Calculated properties

## the reaction CH3C(C)CHC(CH2)CH3* + O* → CH3C(C)CHC(CH)CH3* + OH* on Ru(0001)
rev-vdW-DF2 results
transition-state C–H bond length for the bond being broken: 1.61 Å
H-O bond length in the transition state (forming bond): 1.27 Å
ν‡ (magnitude of the imaginary frequency, fixed slab): 1494 cm^-1
net atomic Bader charges summed over the adsorbate in the transition state: -1.51 e
zero-point vibrational energy correction to the forward reaction barrier: -0.12 eV

## the reaction C6H6* + O* → cyclo[CCHCHCHCHCH]* + OH* on Mo(321)
rev-vdW-DF2 results
transition-state C–H bond length for the bond being broken: 1.55 Å
H-O bond length in the transition state (forming bond): 1.20 Å
ν‡ (magnitude of the imaginary frequency, fixed slab): 1361 cm^-1
net atomic Bader charges summed over the adsorbate in the transition state: -1.45 e
zero-point vibrational energy correction to the forward reaction barrier: -0.06 eV